Simulation summary

- monoclinic BaHfO8Sb2 (C2/m), +1.5% (001) biaxial strain, out-of-plane dimension fixed: DFT-PBEsol E_strained − E_unstrained 2.339 meV per atom, average in-plane stress (σxx + σyy)/2 (tensile > 0) 1.779 GPa
- Ag6Cu (C2/m), +5.4% shear strain between [100] and [010]: DFT-PBEsol E_strained − E_unstrained 7.980 meV per atom, shear stress 3.047 GPa
- hexagonal diamond Si, biaxially strained by -1.2% in the (11-20) plane: DFT-r2SCAN E_strained − E_unstrained 4.193 meV per atom, average in-plane stress (σxx + σyy)/2 (tensile > 0) -2.813 GPa
- AgAlS2 (P3m1), +1% uniaxial strain along [11-20], other dimensions held: DFT-PBEsol E_strained − E_unstrained 0.705 meV per atom, uniaxial tensile stress (negative in compression) 1.296 GPa
- orthorhombic ordered Cd0.2Zn0.8O (Immm), +4.5% axial strain along [010] at fixed cross-section: DFT-PBEsol E_strained − E_unstrained 12.43 meV per atom, uniaxial tensile stress (negative in compression) 8.044 GPa
- rhombohedral Co9Ta2W (R3m), biaxially strained by +0.5% in the (10-10) plane: EAM (force field) E_strained − E_unstrained 0.403 meV per atom, average in-plane stress (σxx + σyy)/2 (tensile > 0) 1.087 GPa
- tetragonal Bi2ClLaO4 (P4/mmm), biaxially strained by +0.5% in the (001) plane: CHGNet 0.3.0 (machine-learned potential) E_strained − E_unstrained 0.443 meV per atom, average in-plane stress (σxx + σyy)/2 (tensile > 0) 0.771 GPa
- orthorhombic BInIr2 (Cmcm), ε_[010] = +1%, uniaxial: DFT-PBEsol E_strained − E_unstrained 1.089 meV per atom, uniaxial tensile stress (negative in compression) 2.591 GPa
- tetragonal AlCo2Ta2 (P4/mbm), biaxially strained by +3% in the (001) plane: DFT-PBEsol (remark: doubtful) E_strained − E_unstrained 18.94 meV per atom
- orthorhombic Nb5Pb (Cmmm), biaxially strained by -1% in the (010) plane: MACE-MPA-0 (machine-learned potential) E_strained − E_unstrained 3.046 meV per atom, average in-plane stress (σxx + σyy)/2 (tensile > 0) -2.596 GPa
- monoclinic CaCoO8S2 (C2/m), ε_[100] = +1%, uniaxial: MACE-MPA-0 (machine-learned potential) E_strained − E_unstrained 0.296 meV per atom, uniaxial tensile stress (negative in compression) 0.737 GPa
- rhombohedral ordered Hg0.4Zn0.6S (R3m), ε_[1-100] = -3%, uniaxial: Stillinger-Weber (force field) E_strained − E_unstrained 4.926 meV per atom, uniaxial tensile stress (negative in compression) -2.193 GPa
- MnFe5GeGa (Amm2), +0.5% uniaxial strain along [010]: DFT-HSE06 (remark: doubtful) E_strained − E_unstrained 0.267 meV per atom, uniaxial tensile stress (negative in compression) 0.927 GPa
- orthorhombic Ba4O8RuTi (Cmmm), ε_[010] = -0.5%, uniaxial: MACE-MPA-0 (machine-learned potential) E_strained − E_unstrained 0.166 meV per atom, uniaxial tensile stress (negative in compression) -0.662 GPa
- cubic ordered Sr0.25Ca0.75Po (Pm-3m), biaxially strained by +1% in the (110) plane: PET-MAD-S 1.6 (machine-learned potential) E_strained − E_unstrained 1.572 meV per atom, average in-plane stress (σxx + σyy)/2 (tensile > 0) 0.706 GPa
- TaNb9 (P4/mmm), +2% biaxial strain in the (001) plane, other dimensions held: DFT-r2SCAN (remark: doubtful) E_strained − E_unstrained 15.41 meV per atom